Calculated properties

With MACE-MPA-0 (machine-learned potential), we obtain for a neutral Zr monovacancy (site 1 of 3) in Zr5N2 [P-1] (N-rich environment, 28 atoms per supercell) a defect formation energy of 1.58 eV.
Calculations on a neutral Ge monovacancy (site 2 of 3) in Sn3Si4Ge7 [R3] (28-atom supercell, referenced to the pure elements) with PET-OMat-S (machine-learned potential) (remark: doubtful: a label or description may not fit the structure that was computed) yield a defect formation energy of 2.49 eV.
With MACE-MPA-0 (machine-learned potential), we obtain for a neutral Ti-on-Sc antisite (site 3 of 5) in Sc12TiIn3 [P4/mmm] (32-atom cell, from the pure elements) a defect formation energy of 0.45 eV.
Calculations on a neutral Br monovacancy in CsScCdBr6 [P312] (27-atom supercell, referenced to the pure elements) with GGA-PBEsol yield a defect formation energy of 3.09 eV.